Simulation summary

With DFT-PBE, we obtain for ordered Cd0.5Hg0.5IrO3 (Amm2, #38) (remark: doubtful: the cell and its end members may not have kept one structure) an enthalpy of mixing ΔH$_{mix}$ from the Cmcm end members CdIrO$_3$ and HgIrO$_3$ of 8.825 meV/atom.